Computed values

Ta2LaO5N (P4/mmm) was studied in DFT (r2SCAN), where its high-frequency dielectric constant equals 5.81, its lowest optical phonon frequency equals -71 cm-1, its highest phonon frequency at Γ with the non-analytical term correction equals 956 cm-1, its maximum principal refractive index n_max equals 2.49 and its largest principal Born effective charge of Ta equals 9.91 e.
AgYS2 (I41md) was studied in DFT (r2SCAN), where its high-frequency dielectric constant equals 6.85, its lowest optical phonon frequency equals 7 cm-1 and its maximum phonon frequency ω_max equals 344 cm-1.
Within DFT (r2SCAN), Re2Sb4O13 (P21/c) is found to have a high-frequency dielectric constant of 4.02.
TlNa3F6 (R3) was studied in DFT (r2SCAN), where its high-frequency dielectric constant equals 2.09, its frequency of the lowest Γ-point optical mode equals 125 cm-1 and its highest phonon frequency at Γ with the non-analytical term correction equals 462 cm-1.
TiNd2O3S2 (Immm) was studied in DFT (r2SCAN), where its high-frequency dielectric constant equals 7.88, its lowest optical phonon frequency equals -397 cm-1, its highest phonon frequency at Γ with the non-analytical term correction equals 596 cm-1, its maximum principal refractive index n_max equals 3.04 and its largest principal Born effective charge of Ti equals 9.67 e.
Within DFT (r2SCAN), Hf(CN2)2 (hafnium carbodiimide) (C2/m) is found to have a high-frequency dielectric constant of 4.64.
K2MoO4 (dipotassium molybdate) (Pnma) was studied in DFT (r2SCAN), where its high-frequency dielectric constant equals 2.55, its lowest optical phonon frequency equals -54 cm-1 and its highest phonon frequency at Γ with the non-analytical term correction equals 931 cm-1.
LaPbKCl6 (P-6) was studied in DFT (r2SCAN), where its high-frequency dielectric constant equals 3.84.
TaTiLaO6 (P321) was studied in DFT (r2SCAN), where its high-frequency dielectric constant equals 5.00, its frequency of the lowest Γ-point optical mode equals -42 cm-1 and its highest phonon frequency at Γ with the non-analytical term correction equals 812 cm-1.
Within DFT-PBEsol, Sr2Rb4Sb2O (I4/mmm) is found to have a high-frequency dielectric constant of 7.62, a frequency of the lowest Γ-point optical mode of -23 cm-1 and a highest phonon frequency at Γ with the non-analytical term correction of 362 cm-1.
Within DFT (r2SCAN), BaN3Cl (P21/m) is found to have a high-frequency dielectric constant of 3.08, a frequency of the lowest Γ-point optical mode of 63 cm-1, a highest phonon frequency at Γ with the non-analytical term correction of 2209 cm-1 and a mean polar phonon frequency of 132 cm-1.
LuAlO3 (LuAP) (P63/mmc) was studied in DFT (r2SCAN), where its high-frequency dielectric constant equals 3.59, its frequency of the lowest Γ-point optical mode equals 83 cm-1, its highest phonon frequency at Γ with the non-analytical term correction equals 850 cm-1 and its mean polar phonon frequency equals 215 cm-1.